First-principles data

When the transition state of the gas-phase abstraction Rh(acac)(cod) + OH → Rh(CH3C(O)CHC(CH2)O)(cod) + H2O (doublet path; acac: acetylacetonate, cod: 1,5-cyclooctadiene) is calculated with ωB97X-D3(BJ), the magnitude of ν_imag is 1152 cm⁻¹, the r(Rh–O) for the extra bond linking the two reactants is 2.09 Å, the Mayer bond order (MBO) of the additional Rh–O bond linking the reactants is 0.51, the Hirshfeld fragment charge (first reactant) is 0.15 e and the net unpaired spin population on the atoms from the first reactant is 0.97.

When the transition state of the gas-phase reaction Ru(EtCp)(dmpd) + Si(OH)4 → Ru(OSi(OH)3)(EtCp) + Hdmpd (singlet path; second reactant: a molecular model of a silanol, in a model with no Si-H; surface modeled: silica; Hdmpd: 2,4-dimethyl-1,3-pentadiene, dmpd: 2,4-dimethylpentadienyl) is calculated with ωB97X-D3(BJ), the magnitude of ν_imag is 1396 cm⁻¹ and the Hirshfeld fragment charge (first reactant) is 0.19 e.

When the transition state of the gas-phase protolysis Ni(CH2CHCH2)2 + N2H4 → Ni(CH2CHCH2)(NH2NH) + CH3CHCH2 (singlet path) is calculated with ωB97X-D3(BJ), the magnitude of ν_imag is 1210 cm⁻¹ and the Hirshfeld fragment charge (first reactant) is 0.00 e.

We ran ωB97X-D3(BJ) on the transition state of the gas-phase protolysis SiH3CH3 + HCl → SiH3Cl + CH4 (singlet path) and found that its magnitude of ν_imag is 592 cm⁻¹, its r(Si–H) for the extra bond linking the two reactants is 1.80 Å, its Mayer bond order (MBO) of the additional Si–H bond linking the reactants is 0.18 and its Hirshfeld fragment charge (first reactant) is 0.27 e.

We ran ωB97X-D3(BJ) on the transition state of the gas-phase ligand exchange Pt(CH3)3Cp + BH3 → PtH(CH3)2Cp + BH2CH3 (on the singlet potential energy surface) and found that its magnitude of ν_imag is 202 cm⁻¹, its r(H–B) for the extra bond linking the two reactants is 1.59 Å, its Mayer bond order (MBO) of the additional H–B bond linking the reactants is 0.20 and its Hirshfeld fragment charge (first reactant) is 0.17 e.

When the transition state of the gas-phase ligand exchange Pt(MeCp)(CH3)3 + Zn(C2H5)2 → Pt(C2H5)(MeCp)(CH3)2 + Zn(C2H5)(CH3) (singlet path) is calculated with ωB97X-D3(BJ), the magnitude of ν_imag is 143 cm⁻¹, the r(Pt–Zn) for the extra bond linking the two reactants is 2.69 Å, the Mayer bond order (MBO) of the additional Pt–Zn bond linking the reactants is 0.13 and the Hirshfeld fragment charge (first reactant) is 0.10 e.

When the transition state of the gas-phase silylation MoH2Cp2 + Si2H6 → MoH(SiH3)Cp2 + SiH4 (on the singlet potential energy surface) is calculated with ωB97X-D3(BJ), the magnitude of ν_imag is 369 cm⁻¹, the r(H–Si) for the extra bond linking the two reactants is 1.71 Å, the Mayer bond order (MBO) of the additional H–Si bond linking the reactants is 0.24 and the Hirshfeld fragment charge (first reactant) is 0.46 e.

We ran ωB97X-D3(BJ) on the transition state of the gas-phase ligand exchange Ru(C2H5)Cp(CO)2 + Al(CH3)3 → Ru(CH3)Cp(CO)2 + Al(C2H5)(CH3)2 (step 1 of 2 on the singlet surface) and found that its magnitude of ν_imag is 151 cm⁻¹, its r(Ru–Al) for the extra bond linking the two reactants is 2.70 Å, its Mayer bond order (MBO) of the additional Ru–Al bond linking the reactants is 0.20 and its Hirshfeld fragment charge (first reactant) is 0.22 e.

When the WOCl4 + Zn(C2H5)2 → WO(C2H5)Cl3 + Zn(C2H5)Cl TS (ligand exchange, gas phase) (on the singlet potential energy surface) is calculated with ωB97X-V, the magnitude of ν_imag is 41 cm⁻¹, the r(Cl–Zn) for the extra bond linking the two reactants is 2.51 Å, the Mayer bond order (MBO) of the additional Cl–Zn bond linking the reactants is 0.30 and the Hirshfeld fragment charge (first reactant) is -0.03 e.

When the IrF6 + TiCl4 → IrClF5 + TiCl3F TS (ligand exchange, gas phase) (quartet path) is calculated with ωB97X-D3(BJ), the magnitude of ν_imag is 89 cm⁻¹, the r(F–Ti) for the extra bond linking the two reactants is 2.32 Å, the Mayer bond order (MBO) of the additional F–Ti bond linking the reactants is 0.21, the Hirshfeld fragment charge (first reactant) is -0.11 e and the net unpaired spin population on the atoms from the first reactant is 2.00.

We ran ωB97X-D3(BJ) on the transition state of the gas-phase protolysis MoO2Br2 + HN(CH3)2 → MoO2(N(CH3)2)Br + HBr (on the singlet potential energy surface) and found that its magnitude of ν_imag is 658 cm⁻¹ and its Hirshfeld fragment charge (first reactant) is -0.18 e.

We ran ωB97X-D3(BJ) on the transition state of the gas-phase ligand exchange SiCl4 + SiH2Cl2 → SiHCl3 + SiHCl3 (singlet path) and found that its magnitude of ν_imag is 148 cm⁻¹, its silicon–silicon distance for the additional bond joining the two reactants is 2.96 Å, its Si-Si Mayer index, additional bond between the reaction partners is 0.14 and its Hirshfeld fragment charge (first reactant) is 0.03 e.

When the transition state of the gas-phase reaction Mo(CO)5 + Si(OH)(OSiH3)3 → MoH(OSi(OSiH3)3)(CO)5 (singlet path; second reactant: a molecular model of a lone silanol; surface modeled: silica) is calculated with ωB97X-D3(BJ), the magnitude of ν_imag is 1196 cm⁻¹, the r(C–H) for the extra bond linking the two reactants is 1.67 Å, the Mayer bond order (MBO) of the additional C–H bond linking the reactants is 0.21 and the Hirshfeld fragment charge (first reactant) is 0.31 e.

When the activated complex in the gas-phase protolytic reaction between SiF4 and N2H4 that yields SiF3NHNH2 and HF (on the singlet potential energy surface) is calculated with ωB97X-D3(BJ), the magnitude of ν_imag is 702 cm⁻¹ and the Hirshfeld fragment charge (first reactant) is -0.24 e.

We ran ωB97X-D3(BJ) on the transition state of the gas-phase protolysis IrCp(CO)2 + N2H4 → Ir(NH2NH)(CO)2 + CpH (on the singlet potential energy surface) and found that its magnitude of ν_imag is 343 cm⁻¹ and its Hirshfeld fragment charge (first reactant) is 0.07 e.

We ran ωB97X-D3(BJ) on the transition state of the gas-phase protolysis NiCp2 + N2H4 → Ni(NH2NH)Cp + CpH (triplet path) and found that its magnitude of ν_imag is 374 cm⁻¹, its Hirshfeld fragment charge (first reactant) is 0.13 e and its net unpaired spin population on the atoms from the first reactant is 1.85.

When the transition state of the gas-phase oxidative addition CuCl + CH4 → CuH(CH3)Cl (triplet path) is calculated with ωB97X-D3(BJ), the magnitude of ν_imag is 1355 cm⁻¹, the Hirshfeld fragment charge (first reactant) is 0.07 e and the net unpaired spin population on the atoms from the first reactant is 1.18.

We ran ωB97X-D3(BJ) on the transition state of the gas-phase reaction HfCpCl3 + SiH(NH2)3 → HfHCl3 + Si(NH2)3(cyclo[CHCHCHCHCH]) (singlet path; second reactant: a molecular model of a hydride on nitride; surface modeled: silicon nitride) (remark: another of the model's groups binds in the highest saddle, which may lie too low) and found that its magnitude of ν_imag is 124 cm⁻¹, its r(Hf–Si) for the extra bond linking the two reactants is 2.95 Å, its Mayer bond order (MBO) of the additional Hf–Si bond linking the reactants is 0.27, its r(Hf–N) for the extra bond linking the two reactants is 2.27 Å, its Mayer bond order (MBO) of the additional Hf–N bond linking the reactants is 0.54 and its Hirshfeld fragment charge (first reactant) is -0.09 e.

When the gas-phase TS for WCl5 + SiF(OH)(OSiH3)2 → W(OSiF(OSiH3)2)Cl4 + HCl (doublet path; second reactant: a molecular model of a silanol beside a fluoride; surface modeled: silica) is calculated with ωB97X-D3(BJ), the magnitude of ν_imag is 966 cm⁻¹, the Hirshfeld fragment charge (first reactant) is 0.06 e and the net unpaired spin population on the atoms from the first reactant is 0.99.

We ran ωB97X-D3(BJ) on the abstraction TS for GeCl4(g) + SiCl3(g) → GeCl3(g) + SiCl4(g) (on the doublet surface) and found that its magnitude of ν_imag is 350 cm⁻¹, its Hirshfeld fragment charge (first reactant) is -0.04 e and its net unpaired spin population on the atoms from the first reactant is 0.44.

We ran ωB97X-D3(BJ) on the transition state of the gas-phase protolysis MoF5 + HCl → MoClF4 + HF (doublet path) and found that its magnitude of ν_imag is 668 cm⁻¹, its Hirshfeld fragment charge (first reactant) is -0.03 e and its net unpaired spin population on the atoms from the first reactant is 0.98.

We ran ωB97X-D3(BJ) on the TS of the SiBr3 + HBr abstraction channel in the gas-phase reaction of H atoms with SiBr4 (on the doublet surface) and found that its magnitude of ν_imag is 492 cm⁻¹, its Hirshfeld fragment charge (first reactant) is -0.04 e and its net unpaired spin population on the atoms from the first reactant is 0.57.

When the transition state of the gas-phase reaction MoH2Cp2 + cyclo[OSiH2OSiH2OSiH2] → MoH(OSiH2OSiH2OSiH3)Cp2 (singlet path; second reactant: a molecular model of a siloxane ring of three Si; surface modeled: silica) is calculated with ωB97X-D3(BJ), the magnitude of ν_imag is 443 cm⁻¹, the r(Mo–Si) for the extra bond linking the two reactants is 3.42 Å, the Mayer bond order (MBO) of the additional Mo–Si bond linking the reactants is 0.14 and the Hirshfeld fragment charge (first reactant) is 0.49 e.

We ran ωB97X-D3(BJ) on the TS of the AlCl2 + HCl abstraction channel in the gas-phase reaction of H atoms with AlCl3 (on the doublet surface) and found that its magnitude of ν_imag is 627 cm⁻¹, its r(Al–H) for the extra bond linking the two reactants is 1.98 Å, its Mayer bond order (MBO) of the additional Al–H bond linking the reactants is 0.32, its Hirshfeld fragment charge (first reactant) is -0.08 e and its net unpaired spin population on the atoms from the first reactant is 0.88.